DFT results

When an O atom (in C4H13HfO4; bonded to H, C and Hf) of reacted Hf(OMe)4 (turned into C4H13HfO4 (with H from the slab, on O)) on amorphous SiO<sub>2</sub> with surface densities of 2.1 OSi(CH3)3 and 2.1 OH per nm² (0.69 nm⁻² coverage) is calculated with HSE06 ΔSCF on r2SCAN+rVV10 geometries (remark: its lab check passed, but had no case like this; one small patch, and a learned potential made the glass; the surface is metastable, as it has a lower form; other products may be lower), the BE(O 1s) relative to E<sub>vac</sub> of the surface prior to adsorption (single-line experimental calibration) is 538.46 eV and the O 1s BE shift from the substrate signal is 0.92 eV.
When CH<sub>3</sub>CHI adsorbed on the (0001) face of ruthenium with an existing adlayer of 2.5 acac/nm² (1.59 nm² cell, acac: acetylacetonate) is calculated with rev-vdW-DF2, the sum of net atomic Bader charges over the adsorbate is -0.19 e, the adsorption-induced work function shift Δφ is -0.18 eV and the maximum harmonic vibrational wavenumber of the adsorbate is 3127 1/cm.
When the gas-phase adduct of SiBr<sub>2</sub>(NH<sub>2</sub>)<sub>2</sub> with NH<sub>3</sub> preceding protonolysis to SiBr(NH<sub>2</sub>)<sub>3</sub> and HBr (singlet state) is calculated with PW6B95-D3(BJ)//ωB97X-D3(BJ) (remark: not checked against measurements), the H<sub>rel</sub> (298 K, separated reactants as zero) is -23.6 kJ mol⁻¹.
We ran HSE on an As-site vacancy near the interface of Al<sub>2</sub>O<sub>3</sub> atop As-terminated GaAs(001) (6.5 Å into the GaAs from interface 1, the upper As-terminated (001) face of GaAs against Al2O3, at a site bonded to 4 Ga) (remark: one site in one model; the defect moves or rebonds away from this site; this method missed its lab check) and found that its isotropic HFCC (69Ga) of the atom with the largest spin population, charge state -2 is -142.8 MHz.
When an O atom (bonded to 3 Ga; 3.59 Å from the defect) at interstitial H (charge +1; as a hydroxyl; nearest metals Ga at 2.3 Å, Ga at 2.8 Å, Ga at 2.9 Å, Zn at 2.9 Å and Ga at 3.1 Å) in a-GaZnO (Ga:Zn = 5:1) is calculated with LAK on r2SCAN geometries (remark: such values missed their lab check; a learned potential made the glass), the C_Q (e²qQ/h) of ¹⁷O is 4.41 MHz.
We ran HSE on the B<sub>Al</sub>-O<sub>N</sub> associate in wurtzite aluminum nitride (charge 0, spin 1/2, about Cs symmetry, nucleus: B with 3 N at 1.59 to 1.60 Å and 1 Al at 2.46 Å, part of the defect and with the most spin) and found that its nuclear quadrupole coupling constant of ¹¹B is -0.06 MHz, its Voronoi atomic spin population ρ is 0.488 electrons, its N<sub>s</sub>↑ − N<sub>s</sub>↓ in the atom's PAW sphere is 0.032 electrons and its PAW-sphere p spin population of the atom is 0.242 electrons.
When the F<sub>O</sub>-Ta<sub>Hf</sub> associate in HZO in Pc (polar orthorhombic phase, alternating Hf/Zr (001) layers, charge state -2, O site coordinated by 2 Hf (2.13–2.25 Å) and 2 Zr (2.13–2.26 Å)) is calculated with r²SCAN, the Bader partial charge q on one oxygen atom lying 3.7 Å from the defect center is -1.33 e, the Bader partial charge q on one oxygen atom lying 4.0 Å from the defect center is -1.34 e, the Bader partial charge q on one oxygen atom lying 4.4 Å from the defect center is -1.34 e, the Bader partial charge q on one zirconium atom lying 4.4 Å from the defect center is 2.38 e, the O Bader charge averaged over 2 atoms located 5.7 Å from the center of the defect is -1.33 e and the Bader partial charge q on one oxygen atom lying 5.9 Å from the defect center is -1.33 e.
We ran r²SCAN on the P<sub>Si</sub>-V<sub>C</sub> associate in 4H-silicon carbide (on the hexagonal site of Si and the quasi-cubic site of C, magnetic moment 0 μB at charge +3 and 1 μB at charge +2, metastable configuration at charge +2) (remark: the pair isn't bound at some charges; such values missed their lab check) and found that its emission FWHM at 0 K for electron capture in charge state +3 is 0.36 eV.